First-principles data

a collision-limit estimate on r²SCAN-D4//PBE0-D3(BJ) run on gas-phase reaction [LaH3]2 → 2 LaH3 (remark: not checked against measurements) finished: log10(k∞,max/s⁻¹) at 200 °C = -15.2, log10(k∞,max/s⁻¹) at 300 °C = -9.3, log10(k∞,max/s⁻¹) at 400 °C = -5.1
r2SCAN meta-GGA run on a-InGaZnO (In:Ga:Zn = 1:3:2), In atom (neighbours O at 2.02, 2.08 and 2.11 Å; H at 1.82 Å; nearest metal Ga at 2.96 Å; 1.82 Å from the defect) at an O vacancy holding one H (charge +1; as H on metal; the missing O was bonded to 2 In, 1 Ga and 1 Zn; nearest metals In at 2.1 Å, In at 2.2 Å, Ga at 2.2 Å, Zn at 2.6 Å and Zn at 3.6 Å) (remark: not checked against measurements; a learned potential made the glass; without the cell's charged background, about 0.2 eV higher per unit of positive charge; with the core hole its sign may differ) finished: initial-state chemical shift of the In 1s binding energy from its mean in the defect-free film = 0.67 eV, ΔEB(In 1s, initial state) with respect to the same site in the defect-free cell = 0.42 eV